DFT results

[r2SCAN+U shifted to the HSE06 gap] Y4NiCr3O12 (space group #2): refractive index at 589 nm (at 36° from c) = 2.00, refractive index at 589 nm (at 49° from a) = 2.11, refractive index at 589 nm (at 32° from b) = 2.39
[r2SCAN shifted to the HSE06 gap] Sr3C3H2 (space group #63): refractive index at 589 nm (along a) = 2.38, refractive index at 589 nm (along b) = 2.25, refractive index at 589 nm (along c) = 3.69
[r2SCAN+rVV10 shifted to the HSE06 gap] TlGeCl2F (space group P21/m): refractive index at 589 nm (at 14° from a) = 1.86, refractive index at 589 nm (along b) = 2.01, refractive index at 589 nm (at 36° from c) = 2.05
[r2SCAN shifted to the HSE06 gap] Ba2SnO2Se2 (space group I4/mmm): refractive index at 589 nm (across c) = 2.36, refractive index at 589 nm (along c) = 2.70
[r2SCAN+rVV10 shifted to the HSE06 gap] C22H14BrN3 (space group #9): refractive index at 589 nm (at 24° from a) = 1.65, refractive index at 589 nm (along b) = 2.03, refractive index at 589 nm (at 59° from c) = 2.31
[r2SCAN+U shifted to the HSE06 gap] YCrW2O8 (space group #13): refractive index at 589 nm (at 41° from a) = 1.89, refractive index at 589 nm (along b) = 2.12, refractive index at 589 nm (at 14° from c) = 2.66
[r2SCAN+rVV10 shifted to the HSE06 gap] Rb2La2PaSe6 (space group #12): refractive index at 589 nm (perpendicular to the ab plane) = 2.10, refractive index at 589 nm (along b) = 2.37, refractive index at 589 nm (along a) = 2.38
[r2SCAN shifted to the HSE06 gap with spin–orbit coupling] CsBiBe2Cl8 (space group #148): refractive index at 589 nm (across c) = 1.96, refractive index at 589 nm (along c) = 1.99
[r2SCAN+rVV10 shifted to the HSE06 gap] KMgPO4·6H2O (space group #31): refractive index at 589 nm (along a) = 1.49, refractive index at 589 nm (along b) = 1.50, refractive index at 589 nm (along c) = 1.49
[r2SCAN shifted to the HSE06 gap] CaAgF3 (space group #65): refractive index at 589 nm (along a) = 1.53, refractive index at 589 nm (along b) = 1.54, refractive index at 589 nm (along c) = 1.59
[r2SCAN shifted to the HSE06 gap] Al2CS (space group #115): refractive index at 589 nm (across c) = 2.56, refractive index at 589 nm (along c) = 2.60
[r2SCAN shifted to the HSE06 gap] LiTaSiO5 (space group #14): refractive index at 589 nm (perpendicular to the bc plane) = 1.81, refractive index at 589 nm (along b) = 1.83, refractive index at 589 nm (along c) = 1.90
[r2SCAN+U+rVV10 shifted to the HSE06 gap] CoSb2O3Br2 (space group #2): refractive index at 589 nm (at 32° from c) = 2.14, refractive index at 589 nm (at 23° from b) = 2.26, refractive index at 589 nm (at 30° from a) = 2.43
[r2SCAN+U+rVV10 shifted to the HSE06 gap] AgCrF6 (space group #2): refractive index at 589 nm (at 4° from b) = 2.06, refractive index at 589 nm (at 43° from c) = 2.14, refractive index at 589 nm (at 58° from a) = 2.34
[r2SCAN+U shifted to the HSE06 gap] Li2FeCl4 (space group #74): refractive index at 589 nm (along a) = 1.76, refractive index at 589 nm (along b) = 1.78, refractive index at 589 nm (along c) = 1.79
[r2SCAN+rVV10 shifted to the HSE06 gap] NaNdTe2 (space group #166): refractive index at 589 nm (across c) = 3.12, refractive index at 589 nm (along c) = 2.81